Computed values

Within GGA-PBEsol, substitutional In on the Mg site in MgTiZn in P4/nmm (1 in 8) is found to have a density of electronic states g(E) within roughly 0.4 eV on either side of the Fermi level of 0.761 states/eV per atom.
Within GGA-PBEsol, substitutional As on the Co site in Heusler Co2MnGa in Fm-3m (1 in 16) (remark: doubtful) is found to have a density of electronic states g(E) within roughly 0.4 eV on either side of the Fermi level of 0.632 states/eV per atom.
Within r²SCAN, Zn substituting for Al (12-fold site) in Pd5Al6 in C2/m (1 in 30) is found to have a density of electronic states g(E) within roughly 0.4 eV on either side of the Fermi level of 0.308 states/eV per atom.
Within r²SCAN, Cu substituting for Zn in CaZnSi in P63/mmc (1 in 8) is found to have a density of electronic states g(E) within roughly 0.4 eV on either side of the Fermi level of 0.174 states/eV per atom.
A neutral vacant Na site (site 1 of 2) in NaMoO2 in P-1 (32-atom cell) was studied in GGA-PBEsol, where its density of electronic states g(E) within roughly 0.4 eV on either side of the Fermi level equals 0.173 states/eV per atom.
Substitutional Li on the Ga site (next to 5 Ga) in CePdGa6 in P4/mmm (1 in 24) was studied in r²SCAN, where its density of electronic states g(E) within roughly 0.4 eV on either side of the Fermi level equals 0.587 states/eV per atom, its DOS spin polarization near E_F equals 48.84 % and its maximum atom-resolved spin moment equals 0.929 μB.
Within GGA-PBEsol, substitutional La on the Ti site in rocksalt titanium monocarbide (1 in 16) is found to have a density of electronic states g(E) within roughly 0.4 eV on either side of the Fermi level of 0.201 states/eV per atom.
Within GGA-PBEsol, a neutral vacant Ga site in Zr10Ga3Sb3 in P-62m (32-atom cell) is found to have a density of electronic states g(E) within roughly 0.4 eV on either side of the Fermi level of 0.742 states/eV per atom.
Within HSE, PtNi7Ge8 in Cm is found to have a density of electronic states g(E) within roughly 0.4 eV on either side of the Fermi level of 0.225 states/eV per atom.
Substitutional In on the Ti site in titanium diselenide in C2/m (1 in 12) was studied in r²SCAN+D3(BJ)-ATM, where its density of electronic states g(E) within roughly 0.4 eV on either side of the Fermi level equals 0.200 states/eV per atom.
Within HISS, substitutional Mo on the Ti site in Ti3Se4 in P63/m (1 in 12) (remark: doubtful: the average over energy may be far from the value at the Fermi level itself, and can even change the other way) is found to have a density of electronic states g(E) within roughly 0.4 eV on either side of the Fermi level of 0.337 states/eV per atom.
Within AM05, a neutral Ni antisite on the Al site (next to 10 Al and 2 Ni) in nickel trialuminide in Pmmm (32-atom cell) is found to have a density of electronic states g(E) within roughly 0.4 eV on either side of the Fermi level of 0.394 states/eV per atom.